First-principles data

crystal	symmetry	system	method	remark	result
interstitial Zr in amorphous WSi2	-	relaxed from the largest voids, mean over sites	r2SCAN	this method missed its lab check; a learned potential made the glass; the glass settled further at some sites; single hops understate the barrier to diffusion	minimum single-hop barrier 1.69 eV; solution energy at the transition state of the lowest-barrier hop (bulk Zr reference) 0.46 eV
Rh(111) (clean surface)	-	ordered monolayer of the carboxylic acid C9H18O2 (R-COOH → RCOO* + ½ H2, R = octyl), 4.02 molecules per nm², 1 per cell	optB88-vdW on rev-vdW-DF2 geometries	this kind of calculation missed its lab check; such changes were mostly too negative; noisy by about 0.05 eV	work-function modification Δϕ due to the coating -1.37 eV
HfZrO4	Pc	Al on Hf's site next to Al on Hf's site, polar orthorhombic phase, Hf and Zr in alternate (001) planes, charge -1, spin 1/2, about C1 symmetry, nucleus: O with 1 Al at 2.03 Å, 1 Hf at 2.05 Å, 1 Zr at 2.18 Å and 1 O at 2.24 Å, 2.24 Å from the atom with the most spin	HSE06	this charge is never the stable one	smallest-magnitude principal value of the ¹⁷O hyperfine tensor -24.6 MHz; intermediate-magnitude principal value of the ¹⁷O hyperfine tensor -25.5 MHz; ¹⁷O principal hyperfine coupling constant (largest in magnitude) -141 MHz; core contribution to the ¹⁷O Fermi contact term 32.9 MHz
reaction SiH2Cl2* → SiH2Cl* + Cl* on Ru/Si-terminated CsCl-type RuSi(110) with 2.1 trimethylenemethane (tmm) per nm² preadsorbed	-	0.97 nm² cell, tmm: trimethylenemethane	harmonic transition-state theory on rev-vdW-DF2	this method missed its lab check on clean surfaces' barriers; the barrier may be far too high, as the path may not begin at the reactant's lowest pose	log₁₀(k_−1/s⁻¹), reverse step, per site with θ = 1 for each reacting adsorbate, T = 300 °C 2.7; log10 of the reactive sticking coefficient at 300 °C, neglecting site blocking by the layer 0.0
the reaction N2H4* → 2 NH2* on Ir(111) precovered with 1.2 (EtCp) per nm²	-	1.61 nm² cell	rev-vdW-DF2	-	length of the breaking N-N bond at the TS 1.84 Å; absolute value of the transition-state imaginary frequency, frozen slab 355 cm^-1; net Bader charge of the adsorbate at the transition state 0.03 e; ZPE(TS) − ZPE(reactant state) -0.08 eV
α-quartz silica	-	Li-B pair (Li_i–B_Si), charge -1, spin 1/2, about C1 symmetry, nucleus: O with 2 Si at 1.59 to 1.66 Å, 1.66 Å from the atom with the most spin	r²SCAN on HSE06 geometries	this charge is never the stable one	quadrupolar coupling constant χ of oxygen-17 -5.24 MHz; Voronoi atomic spin population ρ 0.024 electrons
Ta (tantalum)	Im-3m, #229	Zn solute substituting for Ta at the screw dislocation with Burgers vector 1/2⟨111⟩, Burgers vector 1/2⟨111⟩, line along ⟨111⟩, one defect per 8.5 Å of line	PBEsol	-	Zn nearest-neighbour distance in bulk 2.84 Å; Löwdin charge of Zn in the bulk 1.11 e
monoclinic zirconia	-	Mg on the Zr site (MgZr), net spin 1 μB at charge +1 and 0 μB at charge 0	HSE06	the same atoms are lower as another defect; from an extrapolated curve; such values missed their lab check	reorganization energy in charge state +1, from the optimized geometry of charge state 0 1.01 eV; Huang–Rhys factor S for relaxation in charge state +1 from the geometry of charge state 0 23
gas-phase dissociation OsCp2 → OsCp + Cp	-	-	CCSD(T)//ωB97X-D3(BJ)	not checked against measurements; a structure keeps a stray imaginary mode	0 K bond dissociation energy 6.68 eV
amorphous In-Zn oxide (In:Zn = 1:2)	-	In atom (with a share of the trapped electrons; neighbours O at 2.14, 2.15 and 2.20 Å; nearest metal Zn at 2.58 Å; 1.81 Å from the defect) at an O vacancy (charge 0; the missing O was bonded to 2 In and 2 Zn; nearest metals In at 1.8 Å, Zn at 1.8 Å, Zn at 2.5 Å, In at 2.7 Å and Zn at 3.1 Å)	r2SCAN	not checked against measurements; a learned potential made the glass; with the core hole its sign may differ	initial-state In 1s core-level shift (CLS) from the mean In binding energy in the defect-free film 0.28 eV; In 1s BE shift (initial state only, same atom, defective minus pristine) 0.40 eV
wurtzite GaN	P63mc	Mn on Ga's site next to a vacancy of N, net spin 4 μB at charge +3 and 3 μB at charge +2	HSE06 + one-dimensional multiphonon theory	the repulsion is overstated; such values missed their lab check badly, and real capture can be far faster	direct nonradiative multiphonon hole capture cross section at T = 300 K, initial charge state +2 7.7e-20 cm²; direct nonradiative multiphonon hole capture cross section at T = 150 K, initial charge state +2 2.1e-21 cm²; direct nonradiative multiphonon hole capture cross section at T = 450 K, initial charge state +2 3.9e-19 cm²; hole capture coefficient Cp at 300 K by direct multiphonon capture, initial charge state +2 7.8e-13 cm³/s; activation energy of the hole capture cross section near 300 K for charge state +2 0.12 eV
reaction Co(iPr-dad)2(g) + 2 SiH3N(CH3)2(g) → CoSi2(s) + 2 CH3NCH2(g) + 2 CH3CCH(g) + 3 C2H4(g) + 4 HCN(g) + 8 H2(g)	-	iPr-dad: 1,4-diisopropyl-1,4-diazabutadiene	ωB97M-V with measured sublimation enthalpies and rev-vdW-DF2's formation energy of the solid	this method missed its lab check	enthalpy of reaction at 298 K 12.56 eV